When a neutral aluminum antisite on the rhodium site (Al_Rh) (site 1 of 2) in Al4 Cu1 Rh3 (space group #47) (relative to the pure elements, supercell of 32 atoms) is calculated with DFT (LDA) (remark: doubtful: it includes the strain energy of another functional's geometry), the formation enthalpy is 2.4 eV. When arsenic at the germanium position (As_Ge) (site 1 of 3) in Ge7 Rh5 (space group #107) (site fraction 1/21) is calculated with PET-OMat-S (machine-learned potential), the energy of substitution is 0.0 eV. When Cu1 Pt1 Zr4 (space group #97) is calculated with EAM (force field), the second-order elastic constant C44 is 42.75 GPa, the VRH Poisson's ratio is 0.417, the longitudinal wave velocity of the polycrystalline aggregate is 4.090 km s⁻¹, the speed of sound (shear waves, polycrystal) is 1.541 km s⁻¹ and the Debye temperature derived from elastic moduli is 193.1 K. We ran DFT (r2SCAN) on double perovskite Ca2FeOsO6 (space group P21/c) (remark: doubtful: the moment doesn't fit the electron count, so bands are partly filled on this k-mesh) and found that its largest on-site spin moment is 4.031 μ_B. When chromium at the molybdenum position (Cr_Mo) in Mo1 Te8 Ti2 W1 (space group #25) (site fraction 1/4) is calculated with r2SCAN+rVV10, the density of electronic states g(E) within roughly 0.4 eV on either side of the Fermi level is 0.594 states/eV per atom, the spin polarization P close to the Fermi level is -2.20 %, the total magnetization of the cell is 2.908 μ_B and the largest on-site spin moment is 3.107 μ_B. We ran DFT (r2SCAN) on cadmium at the gallium position (Cd_Ga) (site 4 of 6) in a sheet of Ga3 S2 Se1 (site fraction 1/18) and found that its total magnetization of the cell is 1 μ_B and its largest on-site spin moment is 0.118 μ_B. When the (001) surface of BaAuGa2 (space group Cmcm) (7.2 Å film) is calculated with r2SCAN+SOC, the electron work function is 2.9 eV. When Hf substituting for Ti in β-Al2TiO5 (space group Cmcm) (1 in 6) is calculated with r2SCAN+rVV10, the energy of substitution is -0.6 eV. When a (010) slab of Al3 Co1 Cu2 Sc2 Zr1 (space group #38) (11.3 Å thick) is calculated with HISS, the density of electronic states g(E) within roughly 0.2 eV on either side of the Fermi level is 0.452 states/eV per atom. When a (100) slab of Mg2 Pd1 (space group #140) (6.3 Å thick) is calculated with DFT (r2SCAN), the electron work function is 3.4 eV. When Lu substituting for Sn in ilmenite CdSnO3 (space group R-3) (1 in 8) is calculated with DFT (PBEsol), the calculated maximum gap around the Fermi energy is 1.153 eV and the calculated E_LUMO − E_HOMO is 0.000 eV. In the lab, undoped CdSnO3 (ilmenite, R-3) shows a band gap of 3.07 eV. We ran MACE-MPA-0 (machine-learned potential) on C4 Fe1 Lu1 Mn3 Sc1 (space group #5) and found that its formation energy is -0.4 eV per atom. We ran DFT (LDA) on a (100) slab of In2 P1 Sb1 (space group #5) (4.4 Å thick) and found that its IP is 5.3 eV. When lead at the tin position (Pb_Sn) (next to 6 S) in Hf2 S7 Se1 Sn2 (space group #156) (site fraction 1/6) is calculated with rev-vdW-DF2, the energy of substitution is 1.3 eV. We ran DFT (PBEsol) on Co1 La4 Te2 (space group #139) and found that its density of electronic states g(E) within roughly 0.2 eV on either side of the Fermi level is 0.791 states/eV per atom, its G_Hill is 24.79 GPa, its Hill-averaged Young's modulus is 65.17 GPa, its second-order elastic constant C11 is 100.6 GPa, its second-order elastic constant C12 is 40.96 GPa and its second-order elastic constant C13 is 31.72 GPa. We ran vdW-DF3-opt2 on a neutral phosphorus antisite on the indium site (P_In) in Al1 Ga2 In1 P4 (space group #25) (supercell of 32 atoms) (remark: doubtful) and found that its calculated E_LUMO − E_HOMO is 0.233 eV.